Compound	Space group	Case	Theory	Remark	Log10 of the vacancies per host atom needed to trap half of the O (100 °C)	Log10 of the vacancies per host atom needed to trap half of the O (400 °C)	Log10 of the vacancies per host atom needed to trap half of the O (800 °C)
tantalum diboride (TaB2)	P6/mmm	V_Ta–O complex	PBEsol on rescaled r²SCAN geometries	not checked against measurements; the real crystal is probably full of vacancies, unlike this ideal one	-17.3	-10.0	-6.6
NbN	P-6m2	O trapped at a vacancy of Nb	RPBE on rescaled r²SCAN geometries	not checked against measurements	-13.7	-8.0	-5.4
vanadium monocarbide (VC)	Fm-3m	oxygen trapped by the vanadium vacancy	r²SCAN+rVV10 on rescaled r²SCAN geometries	not checked against measurements; run without spin, though r2SCAN would give the crystal moments; the lone vacancy reconstructs, with host C displaced off the lattice sites	-51.1	-28.0	-17.3